Computed values

SrCuCrS₃ (Cmcm), 120° spin spiral; HSE06; highest spin magnetic moment among all atomic sites 3.028 Bohr magnetons
Pb₂MgZnS₄ (Pm), using the Pb₂MgZnSe₄ cell parameters; TASK (remark: doubtful: a control may not isolate what it is meant to, or may not be quite as described); average electron effective mass 0.65 m₀
ZrCuSn (Pnma); PBEsol; DOS within ~0.4 eV of EF 0.449 states/eV per atom
FeCo₂Pb (Fm3̄m); r2SCAN; volumetric mass density 11.28 g/cc; average nearest-neighbor distance 2.631 angstrom; unit cell dimension a 6.075 angstrom; mean bond length between the Pb site and its 8 nearest neighbours 2.631 angstrom
Sc2TaNbO8 (Pnc2), at 12 GPa; r2SCAN; unit cell dimension a 4.954 angstrom; lattice parameter b 4.443 angstrom; length of lattice vector c 12.01 angstrom; volumetric mass density 6.181 g/cc; average nearest-neighbor distance 1.945 angstrom; shortest center-to-vertex distance in the O coordination polyhedron 1.878 angstrom
B2 Mo₀.₅W₀.₅; GW (G0W0@PBEsol); computed bandgap 0.00 eV
Hf₂Zr₂Se₇Te (Cm), at a pressure of 6 GPa; TM; DOS within ~0.4 eV of EF 0.180 states/eV per atom
TcPdO₄ (P2₁/c), under biaxial strain of +1.5% in the (001) plane; r2SCAN; unit cell dimension a 5.647 angstrom; lattice parameter b 4.613 angstrom; length of lattice vector c 5.550 angstrom; volumetric mass density 6.697 g/cc; average nearest-neighbor distance 1.922 angstrom; shortest center-to-vertex distance in the O coordination polyhedron 1.889 angstrom
K₂Li₄UO₆ (P3̄m1); r²SCAN+D3(BJ)-ATM; formation energy -2.34 eV atom⁻¹
VRe₇ (P4/mmm); PET-OMat-S (machine-learned potential) (remark: without LO-TO splitting); maximum zone-center phonon frequency (no LO-TO splitting) 234 cm-1
Zn6S5Te (R3); PET-OMat-S (machine-learned potential); bulk modulus B0 63 GPa
C₁₂H₄F₄Cl₂O₂ (P1̄); PET-MAD-S 1.6+D3(BJ) (machine-learned potential); frequency of the lowest Γ-point optical mode (negative values denote imaginary frequencies) 38.63 cm-1
NiAg₂Cu₄ (R3m); r2SCAN; DOS within ~0.2 eV of EF 0.404 states/eV per atom; near-EF spin polarization -25.98 %; highest spin magnetic moment among all atomic sites 0.510 Bohr magnetons
CH₇N₃O₃ (P2₁/c); HSE06+D3; unit cell dimension a 3.712 angstrom; lattice parameter b 11.36 angstrom; length of lattice vector c 11.16 angstrom; volumetric mass density 1.559 g/cc; average nearest-neighbor distance 1.108 angstrom; β (conventional cell) 99.31 degrees
Rh₄PdNi (Amm2); r2SCAN; volumetric mass density 11.60 g/cc; average nearest-neighbor distance 2.665 angstrom; unit cell dimension a 4.327 angstrom; lattice parameter b 2.710 angstrom; length of lattice vector c 14.08 angstrom; mean bond length between the Rh site and its 12 nearest neighbours 2.693 angstrom
Rh₂CoGe (I4/mmm), using the Rh₂CoSn cell parameters; HSE06; computed bandgap 0.00 eV
CoNi7 (Fm-3m); PBEsol; magnetization M 0.77 μB/atom
Sr₃TiSiO₇ (I4mm); r2SCAN (remark: doubtful); hole eff. mass (directional harmonic avg.) 5.083 m₀
Sr₂LaTaO₆ (R3̄), using the Ca₂LaTaO₆ cell parameters; DD-r²SCANH; computed Eg^dir 6.559 eV
C₈H₁₈N₂Te₄ (C2/m), at a pressure of 2 GPa; TASK; hole eff. mass (directional harmonic avg.) 4.402 m₀
Ag₂Co₂TiSe₆ (P3̄1m); r2SCAN (remark: doubtful: it includes the strain energy of another functional's geometry); formation energy -0.45 eV atom⁻¹
Ru3Ga2B2 (Cmmm), +1.2% uniaxial strain along [001]; r²SCAN+SOC; DOS within ~0.2 eV of EF 0.458 states/eV per atom
Lu₂Ge₂O₅ (P3̄m1), using the Sc₂Ge₂O₅ cell parameters; SG4; power reflection coefficient at 589 nm 25.46 %; refractive index n (λ = 589 nm) 2.980; 589 nm extinction coefficient 0.389; refractive index n (λ = 193 nm) 1.985; 193 nm extinction coefficient 1.442
MnNi₆Hg (P6̄m2); PET-OMat-S (machine-learned potential); elastic stiffness coefficient c44 50.97 GPa; VRH Poisson's ratio 0.347; aggregate compressional wave velocity VP 4.768 km s⁻¹; transverse sound velocity vt of the polycrystalline aggregate 2.305 km s⁻¹; ΘD (elastic) 333.8 K
ScInGaAlS6 (R3); PBEsol; volumetric mass density 3.838 g/cc; average nearest-neighbor distance 2.444 angstrom; unit cell dimension a 6.290 angstrom; length of lattice vector c 17.00 angstrom; average distance from the S site to the atoms in its nearest-neighbour shell 2.496 angstrom
Tl₂MnSnTe₄ (I4̄2m); SOGGA; highest spin magnetic moment among all atomic sites 4.189 Bohr magnetons
Fr₃KBr₄ (Cmmm), uniaxially strained by +1.5% along [010]; HSE06; atomic volume 49.3 Å^3/atom
GeTiS₂Te₂ (P3̄m1); r2SCAN (remark: doubtful: it includes the strain energy of another functional's geometry); formation energy -0.50 eV atom⁻¹
Sb₂InSn (P4/mmm), under biaxial strain of -3% in the (001) plane; r²SCAN-L (remark: doubtful: the k-mesh, or the interpolation on it, may be too coarse); DOS within ~0.2 eV of EF 0.478 states/eV per atom; average electron speed at the Fermi level 9.151 10⁵ m/s
CrRh₂ (Pnma); HSE06; atomic volume 12.7 Å^3/atom
Mg₃Be₂Se₄Te (R3m); PBEsol; volumetric mass density 3.794 g/cc; average nearest-neighbor distance 2.424 angstrom; unit cell dimension a 3.995 angstrom; length of lattice vector c 50.76 angstrom; mean bond length between the Mg site and its 4 nearest neighbours 2.566 angstrom
HfZr₃STe₇ (P3m1), at a pressure of 6 GPa; rev-vdW-DF2; atomic volume 25.3 Å^3/atom